1. amorphous In-Ga-Zn-O (In:Ga:Zn = 5:1:3), In atom (neighbours O at 2.16, 2.18, 2.22, 2.23, 2.46 and 2.53 Å; H at 1.78 Å; nearest metal Zn at 2.97 Å; 1.78 Å from the defect) at interstitial H (charge -1; as H on metal; nearest metals In at 1.8 Å, In at 2.1 Å, Zn at 2.3 Å, In at 3.2 Å and In at 3.3 Å): LAK on r2SCAN geometries (remark: such values missed their lab check, which had only other elements; a learned potential made the glass; usually not the lowest form at this charge; includes a lasting rearrangement of the glass) QCC C_Q for In-115 -267 MHz, asymmetry parameter η of the electric field gradient tensor 0.83
2. TiO2 (anatase, (101) surface, no adsorbates), ordered monolayer of the thiol C18H38S (R-SH → RS* + H*, R = octadecyl, H* on a surface anion): r2SCAN+rVV10 on rev-vdW-DF2 geometries (remark: not checked against measurements; a small difference, which magnifies errors; at one density or more, not every molecule is bonded to the surface; at one density or more, protons moved, so the layer isn't quite the equation's product) ΔE_rxn per additional molecule for a coverage change from 3.45 to 5.17 nm⁻² (exothermic if negative) -2.0 eV
3. Sc in place of Al at the 180° domain wall on (10-10) in wurtzite AlN, the zigzag inversion boundary IDB*, charge 0, one defect per 185 Å² of wall: PBEsol on r2SCAN+rVV10 geometries (remark: not checked against measurements) E_b to the domain wall (positive if attractive) 0.095 eV, absolute difference in defect energy between the two domains 0.000 eV
4. interstitial hydrogen near the SiO2-on-Si0.75Ge0.25(110) interface, Si0.75Ge0.25 strained to Si, 0.1 Å into the Si0.75Ge0.25 from interface 2, bonded to 1 O at charge +1, bonded to 1 Si at charge -1: TASK (remark: one site in one model; a metastable level in HSE06; its depth differs with its charge; the same calculation in HSE06 missed its lab check) trap energy E_T − E_V for the +1/0 transition, with respect to the Si0.75Ge0.25 valence band 0.32 eV
5. HfZrO4 (Pc), vacancy of O, polar orthorhombic phase, Hf and Zr in alternate (001) planes, charge +1, spin 1/2, on the O site with 1 Hf and 2 Zr at a mean 2.11 Å, about C1 symmetry, nucleus: O with 2 Hf at 2.05 to 2.14 Å and 1 Zr at 2.13 Å, 3.21 Å from the atom with the most spin: PBEsol on HSE06 geometries ¹⁷O A_iso -8.26 MHz, ¹⁷O anisotropic hfi parameter (A∥ − a)/2 -3.72 MHz, ¹⁷O nuclear quadrupole coupling e²Qq/h 1.06 MHz, N↑ − N↓ in the atom's Voronoi cell 0.047 electrons
6. the gas-phase dissociative electron attachment e⁻ + PtMe → Pt⁻ + CH3: ωB97M-V//ωB97X-D3(BJ) (remark: not checked against measurements; unsure, as CCSD(T) disagrees) thermochemical threshold at 0 K 1.20 eV
7. Si-terminated hexagonal MoSi2(10-11) with adsorbed Mo(CO): rev-vdW-DF2 nearest-neighbour Mo_ads–Si_surf distance 2.42 Å, minimum Mo(ads)-Mo(surf) bond distance 2.66 Å, d(Mo–C) in the adsorbate 2.04 Å, d(C–O) in the adsorbate 1.16 Å
8. Cl-terminated Si(001)-(2×1) under +1.5% biaxial strain, reaction GeH4(g) + Cl* → H* + GeH3Cl(g) (exchange with a surface group; the two bonds swap partners) at a surface Si atom, 2.44 nm² supercell: rev-vdW-DF2//r2SCAN+rVV10 (remark: not checked against measurements) activation energy with respect to the adsorbed reactant 1.46 eV, E_TS relative to separated reactants 1.34 eV, barrier for the back reaction of the adsorbed products 1.15 eV, E_a,overall incl. desorption (largest energy increase from any state to a later one) 1.46 eV